Calculated properties

[HSE06] rhombohedral TiBaO₃, interstitial aluminum atom (Alᵢ), using elemental reference phases for the atomic chemical potentials (remark: a lower state may be missing; not checked against measurements): formation energy (EF = Eg/2) = -1.01 eV
[HISS] rocksalt MgO, cobalt incorporated on the magnesium sublattice (Co_Mg), spin-polarized, total moment 1 μB at charge state +2 and 0 μB at charge state +1 (remark: the spin is unsure; this method missed its lab check): (2+/1+) charge transition level above the VBM = 0.66 eV, (2+/1+) charge transition level below the CBM = 7.16 eV
[ωB97M-V//r²SCAN+rVV10] GaAs(110), with one OH on each top Ga and one H on each top As, etch step *Ga + *AsH + HF(g) + NH3(g) → *Ga-F + *AsH-H + NH3(g) (HF splitting its H-F bond over Ga and AsH, with NH3 as the proton's relay), 1.35 nm² cell (remark: not checked against measurements; an adsorbed atom ends beneath the surface; the surface is metastable, as it has a lower form): reaction energy from the separated reactants to the separated products, at the best site found = -0.14 eV
[r²SCAN+rVV10] bare non-crystalline Al₂O₃, B atom (bonded to 3 Cl, and to O of the surface) of intact adsorbed BCl3, adsorbed at a surface density of 0.90 × 10¹⁴ per cm² (remark: one small patch, and a learned potential made the glass; at best metastable, as a reacted form is lower; a bond of the surface opens): length of the shortest boron–chlorine bond = 1.79 Å, maximum bond distance r_max(B–Cl) = 1.97 Å, length of the B-O bond to the substrate = 1.43 Å, height z (z = 0 at the top heavy atom of the adsorbate-free surface) = 1.1 Å
[DD-PBE0 on r²SCAN+rVV10 geometries] perovskite BaTiO3 with 1 La for Ba and 1 Al for Ti in 8 formula units, one quasi-random cell, stress-free, space group R3m (remark: not checked against measurements): computed electronic band gap = 3.59 eV
[r²SCAN+rVV10] surface-fluorinated monoclinic HfO₂(001) bearing 7.6 bridging fluorine atoms per square nanometer, surface Hf atom (bonded to 4 O and 2 F, and to Cl of the adsorbate; 0.9 Å below the adsorbate-free surface's top heavy atom) beside reacted SiCl4 (split into Cl3Si (on Hf and O) and Cl (on Hf)), adsorbed at a surface density of 0.95 × 10¹⁴ per cm² (remark: one of several forms of this termination; the surface is metastable, as it has a lower form; other products may be lower): length of the shortest hafnium–oxygen bond = 2.03 Å, maximum bond distance r_max(Hf–O) = 2.30 Å, length of the shortest hafnium–fluorine bond = 2.07 Å, maximum bond distance r_max(Hf–F) = 2.09 Å, interatomic distance of the Hf-Cl bond (substrate to adsorbate) = 2.42 Å
[r2SCAN] In-Zn-O in the amorphous phase (In:Zn at. ratio 5:1), O atom (bonded to 4 In at 2.09 to 2.49 Å) (the higher in coupling of 2 such), quenched, defect-free, sample ID 3 (remark: such values missed their lab check; a learned potential made the glass): ¹⁷O C_Q = 1.66 MHz, EFG asymmetry parameter η = 0.16
[r²SCAN on r²SCAN+rVV10 geometries] clean (0001) surface of cobalt, Zn atom (in CH3Zn; bonded to C, and to 3 Co of the surface) of reacted ZnMe2 (split into CH3Zn (on Co) and CH3 (on Co)), adsorbed at a surface density of 1.19 × 10¹⁴ per cm² (remark: other products may be lower): Q_Bader of Zn (ground state) = 0.48 e, atoms-in-molecules (AIM) charge on Zn with the core vacancy present and its charge counted = 0.73 e, adsorbate Bader electron gain in the core-hole state (overstates charge transfer) = 0.80
[r2SCAN] MoSi2 in I4/mmm, cleavage through a sheet of As on Si sites in the (001) plane, C11b structure, 2.44 As per nm² or 1 per 4 primitive cells of the plane, neutral cell, cut between atomic planes 1.33 Å apart, with Si outermost on both sides, with As on the relaxed surface after cleaving: QTAIM atomic charge q(As) = -0.36 e, closest As-Mo contact = 2.671 Å, signed perpendicular distance Δz of As above the outermost atom of the host = 0.24 Å
[PBEsol] single Ru adatom at a square-microfacet (A-type) step on the Pd(111) surface (remark: the same calculation in r2SCAN+rVV10 missed its lab check on metal adatoms; the adatom is metastable, as it's lower once it enters or rearranges the surface): step-foot adsorption energy, E_ads = E(slab+atom) − E(slab) − E(atom) = -5.946 eV
[r²SCAN-D4/SMD//B3LYP-D4] HF-induced splitting of MoO₂(OH)-OMoO₂OH (MoO₃ model cluster) at its Mo–O bond under aqueous conditions, no further explicit solvent waters, etchant at 1 M, metal binds the new group first (remark: this method missed its lab check; the change with temperature is unreliable; the metal has fewer neighbors than in many solids, so may react far more easily than its film; the metal may hold too few waters; ωB97M-V's barriers on metals are below measured ones; forms with a further bridge, which can be much lower, were left out): lg(k/s⁻¹) per bond from Eyring theory at 80 °C and c(etchant) = 1 mol/L = 7.5
[CCSD(T)//ωB97X-D3(BJ)] the gas-phase dissociative ionization e⁻ + Ta(NtBu)Cl → TaCl + NtBu⁺ (rearranged) + 2 e⁻ (remark: not checked against measurements; includes a large, rough spin-orbit shift; a ground state's spin is unsure): thermochemical reaction threshold ΔE(0 K) = 12.20 eV
[HSE06 on r²SCAN+rVV10 geometries] Be/Si co-doped rocksalt GaN with 16.7% Be and 16.7% Si on the cation sites, zero stress, one Ga₃₂Be₈Si₈N₄₈ special quasirandom structure (SQS) (remark: this method missed its lab check): computed electronic band gap (counting any defect levels) = 2.79 eV
[CCSD(T)//ωB97X-D3(BJ)] gaseous SeCl(NiPr2), name: chloro(diisopropylamido)selenium (remark: not checked against measurements; the ion is at best metastable): adiabatic ionization potential = 7.88 eV
[rev-vdW-DF2] the reaction CHNH2* → CHNH* + H* on Al-terminated NiAl(100): transition-state N–H bond length for the bond being broken = 1.49 Å, magnitude of the imaginary frequency at the transition state in the rigid-slab approximation = 1236 1/cm, net charge on the adsorbate at the saddle point (Bader partitioning) = -2.02 e, ZPE difference between transition state and initial state = -0.21 eV
[r2SCAN] TaTiN₂ in No. 141, interstitial chromium atom (Crᵢ), chemically ordered alloy: QTAIM atomic charge q(Cr) = 0.47 e, Cr magnetic moment = 0 Bohr magnetons, V_rel = 18.1 Å³, closest Cr-N contact = 1.91 Å, closest Cr-Ti contact = 2.07 Å, closest Cr-Ta contact = 2.46 Å
[r2SCAN] amorphous InGaZnO_x (In/Ga/Zn molar ratio 5/1/6), In atom (with a share of the trapped electrons; neighbours O at 2.10, 2.10 and 2.19 Å; nearest metal In at 3.02 Å; 1.81 Å from the defect) at an O vacancy (charge 0; the missing O was bonded to 2 In and 2 Zn; nearest metals In at 1.8 Å, In at 1.9 Å, Zn at 2.0 Å, Zn at 2.6 Å and Ga at 3.7 Å) (remark: not checked against measurements; a learned potential made the glass; with the core hole its sign may differ): In 1s binding energy shift without final-state effects, relative to the In average in the defect-free film = -0.09 eV, initial-state chemical shift of the In 1s XPS binding energy from the same atom's defect-free value = 0.00 eV
[ωB97M-V/SMD//B3LYP-D4] the aqueous cleavage of the Si-Si bond of SiH3-SiH3 (a cluster model of silicon) by OH⁻, no further explicit waters, etchant at 1 mol/L, associative path (remark: this method missed its lab check; no saddle was found, so a constrained structure stands in for it; in ωB97M-V/SMD it lies below a neighboring minimum, so is no barrier from that side; with so few waters the separated reactants lie too high, so the etchant seems too reactive): ΔG_TS2 (Si-Si breaking, T = 25 °C, relative to the free reactants) = -18.9 kJ/mol
[r2SCAN] amorphous InGaZnO4 (cooled at 270 K/ps), In atom (neighbours O at 2.10, 2.12, 2.15, 2.17 and 2.25 Å; H at 2.30 Å; nearest metal Zn at 3.07 Å; 2.28 Å from the defect) at an O vacancy holding one H (charge 0; as H on metal; the missing O was bonded to 2 In, 1 Ga and 1 Zn; nearest metals Ga at 1.8 Å, Zn at 2.0 Å, In at 2.3 Å, In at 3.6 Å and In at 3.7 Å) (remark: not checked against measurements; a learned potential made the glass; this method's Ga and In couplings were 30 to 70% too small in two measured radicals; the isotropic part lacks core polarization; this form is never the stable one in HSE06): Fermi contact term for ¹¹⁵In = 80.3 MHz, ¹¹⁵In hyperfine interaction along the principal axis of weakest coupling = 78.2 MHz, A_mid(¹¹⁵In) (hyperfine principal value of intermediate magnitude) = 78.8 MHz, ¹¹⁵In hyperfine interaction along the principal axis of strongest coupling = 83.9 MHz
[PBEsol] hydroxylated monoclinic ZrO2(-111), with 4.5 bridging OH per nm², band of the O-H stretch of OH bonded to Hf and two Zr (one mode per cell) at the reacting site after the step O-H* + O-HfCl3* → (O)2HfCl2* + HCl (earlier: HfCl4 binds at O-H and loses Cl as HCl), 1.3 nm² cell (remark: not checked against measurements; the product may have lower forms; rough, from few k-points): IR intensity per cell summed over both in-plane directions = 18 km/mol
[r2SCAN] In solute atom at a CSL interface of Cu(111) and Ti(0001), 1 solute per 0.66 nm², 4:3 surface unit cell match, twist angle 30°, Ti strain -0.6% and -0.6% (remark: not checked against measurements; an idealized interface, with no sites tried inside the Ti; the conductor would break within itself first): E_seg^FS (solute on the Ti fracture surface vs. substitutional in bulk Cu, negative if bound) = -0.98 eV
[HSE06] rhombohedral perovskite AlLaO₃, nitrogen–vacancy complex (N_O–Vac_La), lowest-energy structure taken separately for each charge (remark: rough, as the host's stress is far from linear; the supercell may bias an open shell's anisotropy; its two charges lie on unlike sites or axes; not checked against measurements): ε(+2/+1) − E_VBM at ΔV/V = -1.5% (hydrostatic) = 1.335 eV, ε(+2/+1) − E_VBM at ΔV/V = +1.5% (hydrostatic) = 1.474 eV, thermodynamic transition level ε(+2/+1) relative to the valence band maximum under +2% biaxial strain in the (001) plane = 1.536 eV, ε(+2/+1) − E_VBM for the lowest-energy orientation under [100] uniaxial stress at -1% strain = 1.309 eV
[transition-state theory with Eckart tunneling on ωB97M-V//ωB97X-D3(BJ)] gas-phase reaction of Sb(N(CH₃)₂)3 with N₂H₄ to form Sb(N(CH₃)₂)2(NH₂NH) and HN(CH₃)₂ (remark: this method missed its lab check on rates; part of the path wasn't followed, so the barrier may be higher): log10 k_HPL at 100 °C (k in cm³/molecule/s) = -24.1, log10 k_HPL at 200 °C (k in cm³/molecule/s) = -22.2, log10 k_HPL at 300 °C (k in cm³/molecule/s) = -20.9, log10 k_HPL at 400 °C (k in cm³/molecule/s) = -19.9
[transition-state theory on r²SCAN+rVV10] Ge(100)-2×1 with both atoms of every dimer capped by a single H, reaction Ge-H* + InMe3 → Ge-Me* + InHMe2 (ligand's swap with surface hydrogen), 1.28 nm² slab cell (remark: not checked against measurements): log10 of the rate constant in s⁻¹ from the adsorbed state at 300 °C = 1.8, log10 of the rate constant in s⁻¹ from the adsorbed state at 400 °C = 3.4
[HSE06] zinc-blende AlAs in F-43m, Ti migration by the vacancy mechanism, path: the lowest for long-range travel, on Al's site, paired with a vacancy of Al, charge -2 (remark: not checked against measurements): migration energy ΔEm = 1.68 eV, volume of migration, defined as +∂Em/∂p = -4.0 Å³, dE_m/dε for in-plane biaxial strain, (001) plane (ε > 0 in tension, min. over orientations) = -16 meV/%, maximum ∂Em/∂ε_biax over orientations, (001) plane, tensile strain positive = 91 meV/%, lowest (signed) strain coefficient of the migration energy among orientations, under uniaxial tension along [110] = -24 meV/%, maximum strain derivative of the migration barrier over orientations, uniaxial stress along [110] (tensile strain positive) = 68 meV/%
[r²SCAN-D4/SMD//B3LYP-D4] aqueous oxidation of the Si(OH)F-Si back bond at an edge site of an H-capped Si10 cluster modelling silicon (100), by peracetic acid with HF, 3 extra explicit H2O, preassociated etchant at 1 mol/L, multistep oxidation (remark: this method missed its lab check): ΔG of the reactant complex vs. separated reactants (25 °C) = 15.2 kJ/mol, Gibbs energy change from the separated reactants to the first intermediate (adduct) at 25 °C = 33.3 kJ/mol, G(INT2, adduct) − G(separated reactants) at 25 °C = 32.4 kJ/mol, Gibbs energy of the third transition state relative to the separated reactants (Si-O forms, Si-Si breaks, O-O breaks and 4 H transfers, 25 °C) = 24.5 kJ/mol, ΔG of the product complex vs. separated reactants (25 °C) = -503.3 kJ/mol
[RPBE//rev-vdW-DF2] Ir(EtCp)(cod) adsorbed on Ir(211) precovered with 7.7 O per nm², 1.82 nm² cell, cod: 1,5-cyclooctadiene (remark: the same calculation in rev-vdW-DF2 missed its lab check on clean surfaces): adsorbate binding energy (negative = attractive) = -0.37 eV
[r²SCAN ΔSCF on r²SCAN+rVV10 geometries] hydroxylated wurtzite ZnO(0001) (5.6 bridging OH/nm²), surface O atom (bonded to 2 H and Zn; donating an H bond to I, donating an H bond to O; 0.6 Å above the adsorbate-free surface's top heavy atom) beside reacted SiH2I2 (split into SiH2 (on O) and 2 × I (on Zn)), adsorbed at a surface density of 0.92 × 10¹⁴ per cm² (remark: its lab check passed, but had no case like this; the slab has an unscreened polarization field; other products may be lower): O 1s final-state shift vs. the substrate line = 1.86 eV
[ωB97X-D3(BJ)] transition state of the gas-phase ligand exchange Ir(acac)(cod) + Al(CH3)2Cl → Ir(cod)Cl + Al(acac)(CH3)2, singlet path, step 2 of 2; acac: acetylacetonate, cod: 1,5-cyclooctadiene: imag. freq. (abs. value) = 87 1/cm, Hirshfeld charge of the first reactant fragment = 0.17 e
[DD-r²SCAN] A-type La₂O₃, yttrium–yttrium complex (Y_La–Y_La), lowest-energy structure taken separately for each charge (remark: the supercell may bias an open shell's anisotropy; not checked against measurements): lowest principal elastic dipole moment at charge -1 and EF = Ev (positive sign: defect expands the lattice) = -9.8 eV, elastic dipole tensor, middle principal component, q = -1, EF at VBM, positive if the defect expands the lattice = -9.0 eV, maximum eigenvalue of the elastic dipole tensor Pij for q = -1 and EF = E_VBM (positive = expansive) = -8.0 eV
[LAK on r²SCAN geometries] Ga-Zn-O in the amorphous phase (Ga:Zn at. ratio 2:1), nearest metal to an H on metal at an O vacancy holding one H (charge -1; with two electrons trapped on metals) (remark: such values missed their lab check; a learned potential made the glass; some sites may ionize in a larger cell; some sites include a lasting rearrangement of the glass): mean abs(C_Q) of ⁷¹Ga for 20 sites with Ga as that atom = 20.4 MHz, smallest absolute ⁷¹Ga NQCC (C_Q) across 20 sites where that atom is Ga = 7.8 MHz, largest magnitude of the ⁷¹Ga quadrupole coupling constant C_Q over 20 sites where the metal is Ga = 39.9 MHz, 1σ dispersion of the absolute quadrupole coupling constant C_Q of gallium-71 over 20 sites occupied by gallium = 8.3 MHz, average absolute C_Q of ⁷¹Ga, 11 sites with 3 O and 1 H neighbours = 21.1 MHz, average absolute C_Q of ⁷¹Ga, 9 sites with 4 O and 1 H neighbours = 19.6 MHz
[LAK on r²SCAN geometries] Ga-Zn-O in the amorphous phase (Ga:Zn at. ratio 1:1), Zn atom (bonded to 4 O; 3.26 Å from the defect) at an O vacancy with one H 2.4 Å away (charge -1; as H on metal; the missing O was bonded to 1 Ga and 2 Zn; the metals nearest to the vacant site are Ga at 1.4 Å, Zn at 1.6 Å, Zn at 1.7 Å, Ga at 3.3 Å and Ga at 3.4 Å) (remark: such values missed their lab check; a learned potential made the glass; metals trap two of the electrons): ⁶⁷Zn NMR quadrupolar coupling parameter C_Q = 36.2 MHz